At the r2SCAN+rVV10 with HSE06 band edges level, $\mathrm{W_{i}}$ in Ge$_4$Se$_3$S (P$\bar{1}$) (ordered alloy) (remark: a lower state may be missing; spin-orbit coupling matters here, and is left out; less sure for a partly filled d or f shell) shows a transition level above valence band (0/-2) of 1.01 eV and a transition level below conduction band (0/-2) of 0.45 eV. At the DD-r2SCAN level, $\mathrm{Sb_{Ga}}$ in GaSb-I (net magnetization 0 μB (q = +2), 1 μB (q = +1)) shows a transition level above valence band (+2/+1) of 0.29 eV and a transition level below conduction band (+2/+1) of 0.42 eV.